DFT results

diamond cubic Si in Fd-3m, B on Si's site next to N on Si's site, net spin 0 μB at charge 0 and 1 μB at charge -1; r2SCAN (remark: such values missed their lab check); luminescence band width at 0 K for capture of a hole by the defect with charge -1 0.12 eV
beta-gallium(III) oxide, pair made of a tin dopant on a gallium site and a missing oxygen atom (SnGa–VO), on the Ga site with 4 O neighbours at a mean 1.84 Å and the O site with 3 Ga neighbours at a mean 1.91 Å, net spin 1 μB at charge +2 and 0 μB at charge +1, in a metastable form at charge +2; r2SCAN (remark: one charge is never the lowest (negative U); the pair isn't bound at some charges; such values missed their lab check); FWHM at 0 K of the luminescence from electron capture by a centre of charge +2 0.47 eV